- baddeleyite-type HfO₂, magnesium on the hafnium site paired with yttrium on the hafnium site (Mg(Hf)–Y(Hf)), in its lowest form at each charge: HSE06 (remark: not checked against measurements) relaxation volume (charge 0) 6.3 Å³
- a Ge vacancy near the interface of HfO2 on Ge(001), 1.8 Å into the Ge from interface 1, the upper (001) face of Ge against HfO2, at a site bonded to 4 Ge: r2SCAN (remark: one site in one model; the defect moves or rebonds away from this site; includes a wider rearrangement of the stack; the same calculation in HSE06 missed its lab check) effective correlation energy U (charge +3) 0.12 eV
- amorphous mixed oxide of indium, gallium and zinc in the atomic proportions 5:1:6, O atom (of those within 4 Å) whose 1s level changes most at an O vacancy holding two H (charge 0): LAK on r2SCAN geometries (remark: such values missed their lab check; a learned potential made the glass; some sites include a lasting rearrangement of the glass) size of the quadrupole coupling C_Q of ¹⁷O (mean over 6 sites) 2.20 MHz, size of the quadrupole coupling C_Q of ¹⁷O (lowest of 6 sites) 1.49 MHz, size of the quadrupole coupling C_Q of ¹⁷O (highest of 6 sites) 2.98 MHz, scatter (1σ) of the size of the quadrupole coupling C_Q of ¹⁷O (over 6 sites) 0.51 MHz
- one W atom on free-standing monolayer 1H-TaS2 with one S vacancy in the upper face: rev-vdW-DF2 (remark: the same calculation in r2SCAN+rVV10 missed its lab check) energy relative to an adatom on the pristine sheet (at its deepest site) 0.07 eV